{"compound": "antiperovskite InLu₃N", "method": "DFT (PBEsol)", "remark": "without LO-TO splitting", "highest-frequency Γ mode without LO–TO splitting [cm⁻¹]": 448}
{"compound": "BaSn", "space_group": "Cmcm", "method": "PBE+D3", "mean density of states in a window of roughly ±0.2 eV centred on EF [states/eV per atom]": 0.397, "mean carrier speed at the Fermi energy [10⁵ m/s]": 3.406}
{"compound": "wurtzite MgTe", "method": "DFT (PBEsol)", "remark": "doubtful", "Tr(κL)/3 at 300 K [W/m-K]": 8.550, "basal-plane (⊥ c) lattice thermal conductivity at T = 300 K [W/m-K]": 7.991, "lattice contribution to the c-axis thermal conductivity at 300 K [W/m-K]": 9.668, "average lattice thermal conductivity of the isotopically pure crystal at 300 K [W/m-K]": 8.793}
{"compound": "w-AlN", "system": "+1% biaxial strain in the (0001) plane", "method": "DFT (PBEsol)", "bulk modulus B [GPa]": 189, "lab value": "unstrained AlN (P63mc): bulk modulus = 201 GPa (ceramic, hot pressed, 1% porosity)"}
{"compound": "hexagonal NiSe", "space_group": "P63/mmc", "method": "DFT (PBE)", "mean density of states in a window of roughly ±0.2 eV centred on EF [states/eV per atom]": 0.665, "mean carrier speed at the Fermi energy [10⁵ m/s]": 3.972}
{"compound": "B2 TiRu", "space_group": "Pm-3m", "method": "MACE-MPA-0 (machine-learned potential)", "remark": "without LO-TO splitting", "highest-frequency Γ mode without LO–TO splitting [cm⁻¹]": 209}
{"compound": "rock-salt BaSe", "space_group": "Fm-3m", "system": "-1.5% uniaxial strain along [110]", "method": "TASK", "remark": "doubtful", "electron effective mass m* [m_e]": 0.41}
{"compound": "PtRu₂", "space_group": "P3̄m1", "method": "DFT (PBEsol)", "Debye temperature from elastic constants [K]": 456.3}
{"compound": "ZnSO₄", "space_group": "I4̄", "method": "HSE06@PBE", "calculated smallest valence-to-conduction band gap at the same k-point [eV]": 7.137}
{"compound": "NbC", "space_group": "P-6m2", "method": "DFT (PBE)", "mean density of states in a window of roughly ±0.2 eV centred on EF [states/eV per atom]": 0.832, "mean carrier speed at the Fermi energy [10⁵ m/s]": 3.600, "isotropically averaged Drude plasma energy [eV]": 5.347, "Drude ħω_p (ab-plane component) [eV]": 5.519, "Drude plasma energy ħω_p along the c axis [eV]": 4.984, "(ρλ)_avg over directions [10⁻¹⁶ Ω m²]": 7.130}
{"compound": "L12 Al₃Zr", "method": "DFT (r2SCAN)", "bulk modulus B [GPa]": 111}
{"compound": "ScYN2", "space_group": "R3m", "method": "PET-OMat-S+D3(BJ) (machine-learned potential)", "volume [Å³/atom]": 16.1}